Simulation summary

Zr6NbN8 (P63/mmc) by r2SCAN => average volume per atom 12.4 Å³/atom